Calculated properties

r2SCAN+rVV10 predicts that the (011) surface of C18H12CuKN2O2 (P-1) (ending in H (out of COH) over H (out of CH2), C (out of CuC2NH), CH (out of C4H), C (out of CH2), N, 2 H (out of CH2), 3 C (out of C4H), CuCNH (out of CuC2NH), CH (out of CH2), C, 2 C, CO (out of COH) and C2H) has a computed gap at face of 1.40 eV. DFT-r2SCAN gives a neutral Ba vacancy in Ba8ZrTi7O24 (I4mm) (site 8c at 0.25 0.25 0.25, Ba-rich) a unrelaxed formation energy of 10.30 eV and a change of net moment of 0.0 μB. r2SCAN with HSE06 band edges predicts that an oxygen interstitial (O_i) in Sc2In4O9 (P-3c1, #165) (in the growth regime where the defect forms most readily) has a formation energy with Fermi level at valence band top (charge +2) of 1.30 eV, a formation energy with Fermi level at valence band top (charge +1) of 2.01 eV, a formation energy with Fermi level at valence band top (charge 0) of 2.91 eV, a formation energy with Fermi level at valence band top (charge -1) of 5.58 eV and a formation energy with Fermi level at valence band top (charge -2) of 8.01 eV. DFT-r2SCAN gives Y4MgAg2Zn(10-11) surface (R-3m, #166) (outermost layer a half-occupied layer of Mg, subsurface Y) an outer atoms move out from slab middle (Mg) of -0.01 Å.